HISS predicts that a (001) film of ZnNaKSe$_2$ (thickness ≈ 8 Å, indices referred to the ordered cell, S substituted for the outermost Se) has an ionization potential (IP) of 5.52 eV. HSE06 predicts that CuScOS (11$\bar{2}$0) in #166 (7.2-Å-thick slab) has an ionization potential (IP) of 5.62 eV. LDA predicts that InAgSeTe (11$\bar{2}$0) in #160 (8.9-Å-thick slab) has an ionization potential (IP) of 5.25 eV. HSE06 predicts that Ba$_2$OHI (100) in #12 (18.2-Å-thick slab) has an ionization potential (IP) of 5.34 eV. AM05 gives a (100) film of GaInYN$_3$ (thickness ≈ 11 Å, indices referred to the ordered cell, P substituted for the outermost N) an ionization potential (IP) of 5.44 eV. r²SCAN+rVV10 predicts that AlTl$_2$NaF$_6$ (110) in #225 (11.7-Å-thick slab) has an ionization potential (IP) of 7.02 eV. r²SCAN+rVV10 gives TaLa$_2$N$_3$O (100) in #71 (9.9-Å-thick slab) an ionization potential (IP) of 3.06 eV. LDA gives the (001) surface of RbBeF3 in P212121 (18.8 Å film) an ionization potential (IP) of 7.17 eV. HSE06 gives the (100) surface of Rb2MgHF3 in Immm (4.0 Å film) an ionization potential (IP) of 5.14 eV. LDA gives Cu$_2$SrSiS$_4$ (100) in #121 (9.2-Å-thick slab) an ionization potential (IP) of 5.06 eV. HSE06 predicts that the (11-20) surface of Ca4N2BrI in R-3m (7.4 Å film) has an ionization potential (IP) of 3.81 eV. TM gives Ga$_5$N$_2$As$_2$Sb (11$\bar{2}$0) in #160 (5.6-Å-thick slab) an ionization potential (IP) of 4.96 eV. N12-SX gives ordered Sr$_{0.8}$Ca$_{0.2}$O (001) in #87 (5.1-Å-thick slab) an ionization potential (IP) of 4.11 eV. HSEsol gives a sheet of ordered Sn$_{0.8}$Ge$_{0.2}$SSe (remark: doubtful) an ionization potential (IP) of 6.88 eV. r2SCAN gives a neutral I vacancy in a sheet of Ca2MnI6 (36-atom cell) an ionization potential (IP) of 3.23 eV. GAM gives a sheet of SnTiS$_3$Se in #8 (1-layer-thick film) (remark: doubtful) an ionization potential (IP) of 6.20 eV. r2SCAN predicts that Mn$_2$La$_3$N$_5$ (100) in #71 (3.6-Å-thick slab) (remark: not the ground state) has an ionization potential (IP) of 1.76 eV. HSE06 gives VMoTiO$_6$ (100) in #102 (7.0-Å-thick slab) (remark: doubtful: this k-mesh is coarse for a metal) an ionization potential (IP) of 6.42 eV. HSEsol gives SnCr$_4$S$_8$ (001) in #216 (10.0-Å-thick slab) (remark: doubtful: this k-mesh is coarse for a metal) an ionization potential (IP) of 6.12 eV. HISS gives a sheet of CoCl3 in P-31m (4 layers) an ionization potential (IP) of 8.85 eV. LDA predicts that a sheet of WSTe in #160 (1-layer-thick film) (remark: doubtful) has an ionization potential (IP) of 5.90 eV. PBEsol gives AlInSrTe$_4$ (100) in #125 (8.2-Å-thick slab) an ionization potential (IP) of 5.56 eV. r²SCAN+D3(BJ)-ATM gives the (110) surface of Cu2SnSSe2 in Cmc21 (11.8 Å film) an ionization potential (IP) of 5.17 eV. r2SCAN predicts that a neutral tellurium antisite on the selenium site in a sheet of Te$_2$As$_2$Se (cell size N$_{atoms}$ = 60) has an ionization potential (IP) of 5.01 eV.